First-principles data

| compound | system | functional | remark | Cu 2p3/2 BE (vs. EF, one-point calibration to experiment) [eV] | Cu 2p3/2 chemical shift referenced to the substrate's own Cu 2p3/2 line [eV] |
|---|---|---|---|---|---|
| uncovered (111) face of copper | surface Cu atom (bonded to 9 Cu, and to Zr of the adsorbate; 0.1 Å above the adsorbate-free surface's top heavy atom) beside intact adsorbed Zr(NEtMe)4, surface concentration Γ = 0.67 nm⁻² | RPBE ΔSCF on r²SCAN+rVV10 geometries | its lab check passed, but had no case like this | 932.63 | -0.18 |